[HSE] Ir2SbAsTe2 in P2_1: volumetric mass density = 11.15 g cm⁻³, nearest-neighbor distance averaged over all atoms = 2.576 Å, lattice parameter along the a axis = 6.287 Å, cell parameter along the b axis = 6.286 Å, c-axis lattice parameter = 6.304 Å, conventional unit cell angle β = 91.11 °
[HSE] Zr4Pd4In2BiSb in I-4: volumetric mass density = 8.677 g cm⁻³, nearest-neighbor distance averaged over all atoms = 2.733 Å, lattice parameter along the a axis = 6.361 Å, c-axis lattice parameter = 12.78 Å, average bond length from Sb to its 4 closest atoms = 2.715 Å, average bond length from Bi to its 4 closest atoms = 2.778 Å
[r²SCAN] ordered SrNi2Si0.5Ge0.5 in P2_1/m: volumetric mass density = 5.667 g cm⁻³, nearest-neighbor distance averaged over all atoms = 2.498 Å, lattice parameter along the a axis = 5.672 Å, cell parameter along the b axis = 6.513 Å, c-axis lattice parameter = 8.102 Å, conventional unit cell angle β = 90.05 °
[r²SCAN] InGa3ScAlN6 in R3: volumetric mass density = 5.379 g cm⁻³, nearest-neighbor distance averaged over all atoms = 1.949 Å, lattice parameter along the a axis = 5.721 Å, c-axis lattice parameter = 15.68 Å, average bond length from Al to its 4 closest atoms = 1.879 Å, average bond length from Sc to its 4 closest atoms = 2.089 Å
[HSE] ordered In0.25Al0.25Ga0.5As0.5P0.5 in Pm: volumetric mass density = 4.486 g cm⁻³, nearest-neighbor distance averaged over all atoms = 2.420 Å, lattice parameter along the a axis = 5.678 Å, cell parameter along the b axis = 3.999 Å, c-axis lattice parameter = 8.039 Å, conventional unit cell angle β = 90.03 °
[GGA-PBEsol] ordered Mg0.5Zn0.5S0.5Se0.5 in Pm: volumetric mass density = 3.707 g cm⁻³, nearest-neighbor distance averaged over all atoms = 2.394 Å, lattice parameter along the a axis = 5.665 Å, cell parameter along the b axis = 3.980 Å, c-axis lattice parameter = 7.974 Å, conventional unit cell angle β = 90.02 °
[r²SCAN] Ir3SeSTe4 in Cm: volumetric mass density = 9.991 g cm⁻³, nearest-neighbor distance averaged over all atoms = 2.539 Å, lattice parameter along the a axis = 19.42 Å, cell parameter along the b axis = 3.914 Å, c-axis lattice parameter = 5.248 Å, conventional unit cell angle β = 93.44 °
[r²SCAN] ordered Mg0.4Zn0.2Cd0.4O in Cm: volumetric mass density = 5.162 g cm⁻³, nearest-neighbor distance averaged over all atoms = 2.014 Å, lattice parameter along the a axis = 17.50 Å, cell parameter along the b axis = 3.337 Å, c-axis lattice parameter = 4.797 Å, conventional unit cell angle β = 105.9 °